Calculated properties

We ran r2SCAN+rVV10 on PaSb2 (space group P4/nmm, #129) and found that its E_form is -0.63 eV atom⁻¹. When SrCoRuO5 (space group P21/c) is calculated with r2SCAN meta-GGA, the E_form is -1.72 eV atom⁻¹. We ran r2SCAN meta-GGA on Y4GaGe3 (space group Pmm2, #25) and found that its E_form is -0.94 eV atom⁻¹. We ran r2SCAN meta-GGA on Ni7PtSi8 (space group P-1, #2) and found that its E_form is -0.50 eV atom⁻¹. We ran r2SCAN meta-GGA on W2Fe3Si (space group P63/mmc, #194) and found that its E_form is -0.15 eV atom⁻¹. When ScMoO4 (space group Pbcn, #60) is calculated with r2SCAN0, the E_form is -2.83 eV atom⁻¹. When HfNb5 (space group Cmmm, #65) is calculated with r2SCAN meta-GGA, the E_form is 0.04 eV atom⁻¹. We ran r2SCAN+rVV10 on Na2MgGeTe4 (space group I-4, #82) and found that its E_form is -0.68 eV atom⁻¹. We ran r2SCAN meta-GGA on Zr3Cu3Sn3H2 (space group P-62m, #189) and found that its E_form is -0.35 eV atom⁻¹. We ran r2SCAN+rVV10 on Ca5CrN5 (space group C2/m, #12) and found that its E_form is -1.12 eV atom⁻¹. We ran HSE06+D3 on PdSeO4 (space group C2/c, #15) and found that its E_form is -0.50 eV atom⁻¹. We ran HSE06 hybrid DFT on HfTi3O8 (space group P2/c) and found that its E_form is -3.28 eV atom⁻¹.